According to HSE06 ΔSCF on r2SCAN geometries, an O vacancy complexed with the H interstitial in monoclinic ZrO2 (P21/c, monoclinic) (charge -1, on the O site with 4 Zr at 2.15 to 2.27 Å, atom: Zr with 1 H at 1.99 Å and 6 O at 2.09 to 2.29 Å, 2.0 Å from the defect) (remark: such values missed their lab check, which had only other elements) has a Zr 3d core-level shift relative to the perfect crystal of -1.72 eV.
According to r2SCAN ΔSCF, a La atom occupying a Hf lattice site in ordered Hf0.5Zr0.5O2 (Pc, monoclinic) (polar orthorhombic phase, Hf and Zr in alternate (001) planes, charge -1, atom: Zr with 7 O at 2.02 to 2.35 Å, 3.7 Å from the defect) (remark: such values missed their lab check, which had only other elements) has a Zr 3d core-level shift relative to the perfect crystal of -0.32 eV, an initial-state contribution to the Zr 3d core-level shift relative to the perfect crystal of -0.33 eV and a final-state contribution to the Zr 3d core-level shift relative to the perfect crystal of 0.01 eV.
According to HSE06 ΔSCF, a Zr atom (bonded to 7 O at 2.01 to 2.72 Å; 3.9 Å from the defect's centre; 1.6 Å into the amorphous ZrO2 from the interface) at interstitial H (charge +1; 1.6 Å into the amorphous Al2O3 from the interface) in a stack of amorphous ZrO2 on amorphous Al2O3 (remark: atoms' shifts narrowly missed their lab check; one small model of the interface) has a defect-induced shift in the Zr 3d binding energy of the same atom of 0.31 eV.
According to HSE06 ΔSCF, a Zr atom (bonded to 6 O at 1.97 to 2.25 Å; 2.4 Å from the defect's centre; 1.1 Å into the orthorhombic Hf0.5Zr0.5O2 from the interface) at an O vacancy (charge +2; 0.3 Å into the orthorhombic Hf0.5Zr0.5O2 from the interface) in a stack of orthorhombic Hf0.5Zr0.5O2(100) on amorphous SiO2 (remark: atoms' shifts narrowly missed their lab check; one small model of the interface; the alloy is an ordered stand-in; includes a wider rearrangement of the stack; atoms move off their sites; the defect has rebonded away from its first site) has a defect-induced shift in the Zr 3d binding energy of the same atom of 0.35 eV.
According to r2SCAN ΔSCF on HSE06 geometries, a Zr atom (bonded to 7 O at 2.04 to 2.36 Å; 0.3 Å into the amorphous ZrO2 from the interface) in a stack of amorphous ZrO2 on amorphous SiO2 (remark: atoms' shifts narrowly missed their lab check; one small model of the interface) has a Zr 3d BE shift (reference: mean peak position inside the amorphous ZrO2 film) of 0.74 eV.